DFT results

compound, space group, theory, B_0 [GPa], experiment
Ti-Ta-Rh-Au compound TiTaRhAu, P4mm, r2SCAN meta-GGA, 190, -
SrMg2Pt3, P6/mmm, r2SCAN meta-GGA, 104, -
C₁₀H₁₀Cd₂N₄O₁₀, P2₁/c, r²SCAN+rVV10, 30, -
W-Fe-Pd compound WFePd₄, P4/mmm, r2SCAN meta-GGA, 201, -
yttrium tantalum chromium carbide (YTa₂CrC₄), Cmcm, r2SCAN meta-GGA, 235, -
cobalt platinum selenide (CoPtSe₄), C2/m, r²SCAN+rVV10, 66, -
Ba2Zn4Ge3Bi, P-4m2, r2SCAN meta-GGA, 56, -
AgGa(SeO4)2, C2/m, r2SCAN meta-GGA, 50, -
BaCu₂(AsO₄)₂, P1̄, r2SCAN meta-GGA, 52, -
La3YIn4, P4/mmm, r2SCAN meta-GGA, 54, -
Y-Ir-Al-Sn compound Y₂Ir₄AlSn₃, P4̄m2, r2SCAN meta-GGA, 147, -
barium copper oxide (BaCuO₂), Cmcm, r2SCAN meta-GGA, 88, BaCuO2 (Im-3m): bulk modulus 114 GPa